formula, symmetry, system, method, result
YScAu2Sn2, P3m1, -, HSE06, calculated E_gap 0.00 eV
Zr3TaAu8, Immm, fixed TaNb3Au8 cell, r²SCAN, DOS within ~0.4 eV of E_F 0.397 states/eV per atom